Calculations on carbon on the nitrogen site complexed with germanium on the aluminum site in aluminum nitride (charge -1, spin 1/2, about Cs symmetry, nucleus: Al with 4 N at 1.86 to 1.92 Å, 3.15 Å from the atom with the most spin) with PBEsol on HSE06 geometries (remark: this charge is never the stable one) yield a ²⁷Al quadrupolar coupling constant of 4.42 MHz and a net spin within the atom's Voronoi cell of 0.013 electrons.
Calculations on chlorine on the oxygen site complexed with lanthanum on the aluminum site in α-alumina in R-3c (charge 0, spin 1/2, about C1 symmetry, nucleus: Al with 5 O at 1.79 to 1.95 Å and 1 Cl at 2.25 Å, 3.4 Å from the atom with the most spin) with PBEsol on HSE06 geometries (remark: this charge is never the stable one; the sign means little, as η is near 1) yield a ²⁷Al quadrupolar coupling constant of -3.21 MHz.